DFT results

Crystal & Space group & Case & Method & Remark & Result & lab value \\
\hline
Nb2AsP & Pc & -3% biaxial strain in the (001) plane & DFT-PBEsol & - & strain energy Es 33.02 meV/atom; mean in-plane normal stress in the tension-positive convention -10.99 GPa & - \\
NaInRbKCl6 & F-43m, no. 216 & using the KRbInCuCl6 cell parameters & r2SCANh & - & computed band gap 4.89 eV & - \\
SnAu2Ag & F-43m, no. 216 & - & DFT-PBEsol & - & formation energy per atom -0.04 eV per atom & - \\
ZnCdMg2Se4 & Pm, no. 6 & -1% [100] uniaxial strain & DFT-PBE & - & mean atomic volume 26.6 Å³/atom & - \\
SiC & Pm, no. 6 & - & PET-MAD-S 1.6 (machine-learned potential) & - & formation energy per atom 0.66 eV per atom & SiC (phase not stated): formation enthalpy = -65.3 kJ/mol, or -0.338 eV/atom (298 K) \\
Zn7CdS6Te2 & P3m1, no. 156 & - & PET-OMAD-S (machine-learned potential) & without LO-TO splitting & maximum zone-center phonon frequency (no LO-TO splitting) 334 cm-1 & - \\
V2Y2O3S3 & P-4m2, no. 115 & - & CHGNet 0.3.0 (machine-learned potential) & without LO-TO splitting & maximum zone-center phonon frequency (no LO-TO splitting) 520 cm-1 & - \\
HgCd2S2Se & P3m1, no. 156 & - & DFT-PBE & - & elastic stiffness constant C44 13.82 GPa; Voigt-Reuss-Hill Poisson ratio ν_VRH 0.356; speed of sound (longitudinal, polycrystalline) 3.519 km/s; polycrystalline transverse sound velocity 1.661 km/s; elastic-constant Debye temperature TD 184.5 K & - \\
AlSiGeTaO8 & I-4m2, no. 119 & - & DFT-r2SCAN & doubtful & direction-averaged hole mass mh (harmonic mean) 1.438 mₑ & - \\
Ti3SrBa2O9 & Cmmm, no. 65 & +2.4% [100] uniaxial strain & rigid-ion Morse (force field) & - & strain energy Es 5.074 meV/atom; uniaxial stress (+ tensile, − compressive) 5.313 GPa & - \\
2H-WTe2 & P63/mmc, no. 194 & - & GLLB-SC & - & computed smallest direct gap 1.317 eV & - \\
wolframite-type WMgO4 & P2/c, no. 13 & -0.8% (100) biaxial strain & AM05 & - & computed band gap 3.22 eV & unstrained WMgO4 (wolframite, P2/c): band gap = 4.06 eV (direct, optical absorption) \\